MgAuIn (space group F4̄3m) by DFT-PBEsol -> lowest zone-centre optic mode frequency (negative when imaginary) 130.2 cm⁻¹
K₃AlP₂ (space group Ibam) by DFT-r2SCAN -> lowest zone-centre optic mode frequency (negative when imaginary) 67.30 cm⁻¹
ZnAl₂GeN₄ (space group Pm), on the lattice of ZnAl2SnN4 by DFT-r2SCAN -> lowest zone-centre optic mode frequency (negative when imaginary) 146.3 cm⁻¹
Nb₅Cr (space group Cmmm), at 5 GPa by PET-OMat-S (machine-learned potential) -> lowest zone-centre optic mode frequency (negative when imaginary) 122.8 cm⁻¹
In₂Al₃P₄As (space group R3m), on the lattice of In2Ga3P4As by PET-OMat-S (machine-learned potential) -> lowest zone-centre optic mode frequency (negative when imaginary) 41.52 cm⁻¹
Pd₂RhIn₃ (space group P3̄m1) by SevenNet-0 (machine-learned potential) -> lowest zone-centre optic mode frequency (negative when imaginary) 61.43 cm⁻¹
Cu5Sn (space group R32) by MACE-MPA-0 (machine-learned potential) -> lowest zone-centre optic mode frequency (negative when imaginary) 79.15 cm⁻¹
LuCuO₂ (space group P6₃/mmc) by DFT-PBEsol -> lowest zone-centre optic mode frequency (negative when imaginary) 28.20 cm⁻¹, average electronic part of the relative permittivity 5.245, directionally averaged long-wavelength refractive index 2.290, signed birefringence (nε − nω) -0.155
CaInVF₆ (space group P312), -2.25% uniaxial strain along [0001] by DFT-HSE06 -> lowest zone-centre optic mode frequency (negative when imaginary) 53.18 cm⁻¹
BaSiP₂O₈ (space group C2/m), at 3 GPa by DFT-r2SCAN -> lowest zone-centre optic mode frequency (negative when imaginary) 93.30 cm⁻¹, average electronic part of the relative permittivity 2.768, directionally averaged long-wavelength refractive index 1.664
2H-NbSe₂ (space group P6₃/mmc) by r²SCAN+D3(BJ) -> lowest zone-centre optic mode frequency (negative when imaginary) 18.90 cm⁻¹
zinc-blende HgSe (space group F4̄3m), +2% biaxial strain in the (110) plane, other dimensions held by BEEF-vdW -> lowest zone-centre optic mode frequency (negative when imaginary) 91.59 cm⁻¹
TiNbVW (space group F4̄3m), +1.5% biaxial strain in the (001) plane, other dimensions held by DFT-r2SCAN -> lowest zone-centre optic mode frequency (negative when imaginary) 151.5 cm⁻¹
α-PbO2 (space group Pbcn), -0.5% uniaxial strain along [100] by PET-OMAD-S+D3(BJ) (machine-learned potential) -> lowest zone-centre optic mode frequency (negative when imaginary) 69.31 cm⁻¹
Cs₂Li₂SeTe (space group P4mm) by DFT-r2SCAN -> lowest zone-centre optic mode frequency (negative when imaginary) 49.51 cm⁻¹, average electronic part of the relative permittivity 4.178, directionally averaged long-wavelength refractive index 2.044, signed birefringence (nε − nω) -0.073
chalcopyrite CuBSe2 (space group I-42d), +1.5% biaxial strain in the (001) plane, other dimensions held by DFT-r2SCAN -> lowest zone-centre optic mode frequency (negative when imaginary) 76.20 cm⁻¹, average electronic part of the relative permittivity 8.837, directionally averaged long-wavelength refractive index 2.973
Sn₃GeS₂Se₆ (space group P3m1), +1.2% uniaxial strain along [1-100] by rVV10 -> lowest zone-centre optic mode frequency (negative when imaginary) 16.01 cm⁻¹
ZrReSn₂S₈ (space group C2/m) by PET-MAD-S 1.6 (machine-learned potential) -> lowest zone-centre optic mode frequency (negative when imaginary) 49.35 cm⁻¹
Ta2VMo2 (space group R-3m) by DFT-r2SCAN -> lowest zone-centre optic mode frequency (negative when imaginary) 153.0 cm⁻¹
MgScAgNi (space group F4̄3m), on the lattice of MgScPdNi by DFT-r2SCAN -> lowest zone-centre optic mode frequency (negative when imaginary) 115.5 cm⁻¹
MgCdO₂ (space group R3m) by SevenNet-0 (machine-learned potential) -> lowest zone-centre optic mode frequency (negative when imaginary) 90.51 cm⁻¹
CdSnSSe (space group R3̄m) by PET-MAD-S 1.6 (machine-learned potential) -> lowest zone-centre optic mode frequency (negative when imaginary) 39.82 cm⁻¹
In5As2Sb3 (space group Imm2), -1.5% biaxial strain in the (001) plane by PET-OMat-S (machine-learned potential) -> lowest zone-centre optic mode frequency (negative when imaginary) 31.25 cm⁻¹
AgBC4N4 (space group P-43m), -1% uniaxial strain along [001] by DFT-r2SCAN -> lowest zone-centre optic mode frequency (negative when imaginary) 36.64 cm⁻¹, average electronic part of the relative permittivity 2.437, directionally averaged long-wavelength refractive index 1.561, signed birefringence (nε − nω) -0.006